Calculated properties

With r²SCAN, we obtain for AuNSc2Zr (P4/mmm) a DOS at EF with SOC of 0.56 per eV per atom.

Calculations on ScTaTi2 (P4/mmm) with r²SCAN yield a net magnetic moment μ of 0.3 μB per atom.

Calculations on C12H8N4NiO2 (P21/c) with r2SCAN+rVV10 yield a net magnetic moment μ of 0.0 μB per atom.

With r²SCAN, we obtain for ordered Cs0.5Na0.5AcO2 (Cmcm) an electron effective mass m* of 0.65 m_0.

Calculations on C3In3Sc2Ti4 (C2/c) with r²SCAN yield a number of electrons in occupied 3d states per Sc atom of 1.8, an occupied Sc 3d band center relative to the Fermi level of -2.15 eV, a number of electrons in occupied 3d states per Ti atom of 2.8, an occupied Ti 3d band center relative to the Fermi level of -2.12 eV, a number of electrons in occupied 5s states per In atom of 1.2 and an occupied In 5s band center relative to the Fermi level of -5.51 eV.

With r²SCAN, we obtain for Cu9Ga2Ge (P4/mmm) a shear modulus of elasticity of 52.8 GPa, a Young's modulus of elasticity of 141 GPa, a Poisson's coefficient ν of 0.34, a volumetric mass density of 8.88 g/cm^3, a hydrostatic bulk modulus of 147 GPa and a universal anisotropy index A^U of 1.1.

With r2SCAN+rVV10 shifted to the HSE06 gap, we obtain for Br8Cu3Pd (C2/m) a refractive index (589 nm, nearly ⊥ bc plane) of 2.02, a principal index of refraction at λ = 589 nm with vibration direction 3° from c of 3.04 and a n (E ∥ b, λ = 589 nm) of 3.60.

Calculations on AgCl4Cu2Rb (I222) with r2SCAN+rVV10 yield a me* (DOS) of 0.57 m_0, a NC (300 K) of 1.1e+19 per cm³, an energy difference between the first and second conduction bands of 1.31 eV, a hole eff. mass of 1.5 m_0, a hole density-of-states effective mass of 1.5 m_0 and a valence band effective density of states Nv at 300 K of 4.7e+19 per cm³.

Calculations on KLaI4 (P2/m) with r2SCAN+rVV10 yield an electron effective mass along b of 1.4 m_0, a me* at 5° from [101] of 2.6 m_0 and a me* at 4° from [10−1] of 14 m_0.

With r²SCAN, we obtain for TiNb3Mo (Cm) a mean atoms-in-molecules (AIM) charge on Ti of 0.98 e, a mean atoms-in-molecules (AIM) charge on Nb of -0.03 e and a mean atoms-in-molecules (AIM) charge on Mo of -0.88 e.

Calculations on C15H11NS (Cmc21) with r2SCAN+rVV10 yield a Vzz at the N nucleus of -11.0 ×10²¹ V/m², a N-site field-gradient asymmetry parameter of 0.12, a N quadrupolar coupling constant CQ (absolute value) of 5.42 MHz, a N NQR frequency ν_NQR (highest line) of 4.22 MHz, a Vzz at the S nucleus of -23.4 ×10²¹ V/m² and a S-site field-gradient asymmetry parameter of 0.73.

With r²SCAN, we obtain for CuP2 (C2/c) a reflectance at 450 nm of 46 %, a reflectance at 550 nm of 44 %, a reflectance at 633 nm of 40 % and a reflectance at 650 nm of 39 %.

Calculations on F6NaNpRb2 (C2/m) with r2SCAN+U yield an atomic volume of 18 A^3/atom.

With HSE06, we obtain for CaF8LiW (I-4) a largest sphere-integrated W moment magnitude of 0.50 μB.

Calculations on FeNbO4 (C2/m) with r2SCAN+U yield a max. atomic-sphere spin moment ms of 3.93 μB.

Calculations on In4Sc4Y5 (I4/m) with r²SCAN yield a bare Drude plasma energy of 1.70 eV, a minimum Drude plasma frequency over polarization directions of 1.54 eV, a lowest plasmon energy ħω_pl of 12.43 eV, a localised surface plasmon Q factor (−ε1/ε2) for 633 nm light of 0.35, an opaque-surface solar absorptance α_sol of 44 % and a luminous transmittance T_lum for a 10 nm thin film of 35 %.

Calculations on O6PuTh2 (P-3m1) with r²SCAN yield an effective mass of holes in the a–b plane of 16 m_0.

Calculations on AgAsO4Zn (I-4) with r²SCAN yield an elastic stiffness constant C16 of 1.2 GPa.

Calculations on Sb2Y (Pnma) with r2SCAN+rVV10 yield an intraband plasma frequency of 3.23 eV, an RMS Fermi velocity of 4.45 ×10⁵ m/s, a ρλ of 22.6 ×10⁻¹⁶ Ω m², a lowest plasma frequency ωp of 2.01 eV, a maximum plasma energy ħω_p of 4.10 eV and a figure of merit ρλ along the optimal transport axis of 15.5 ×10⁻¹⁶ Ω m².

Calculations on IrRuScSi2 (I-4m2) with r²SCAN yield a ΔHf of -1.0 eV per atom.

Calculations on Ag2Nb4O11 (R-3c) with r²SCAN yield an electron effective mass m* of 1.80 m_0.

With r²SCAN, we obtain for Li4P3 (Pnma) an imaginary dielectric function ε2 (interband only) at 0.5 eV of 1.6, an imaginary dielectric function ε2 (interband only) at 0.75 eV of 2.0, an imaginary dielectric function ε2 (interband only) at 1 eV of 2.0, an imaginary dielectric function ε2 (interband only) at 1.25 eV of 2.1, an imaginary dielectric function ε2 (interband only) at 1.5 eV of 3.1 and an imaginary dielectric function ε2 (interband only) at 2 eV of 7.4.

With r2SCAN+rVV10, we obtain for AgCl6CsTi (P312) a ΔE_hull of 78 meV/atom, an atomisation energy per atom of 3.58 eV per atom and a volumetric mass density of 2.88 g/cm^3.

With r²SCAN, we obtain for FeGa2Ti8 (Immm) a number of electrons in occupied 3d states per Ti atom of 2.9, an occupied Ti 3d band center relative to the Fermi level of -1.47 eV, a number of electrons in occupied 3d states per Fe atom of 6.9, an occupied Fe 3d band center relative to the Fermi level of -2.36 eV, a number of electrons in occupied 4s states per Ga atom of 1.2 and an occupied Ga 4s band center relative to the Fermi level of -6.94 eV.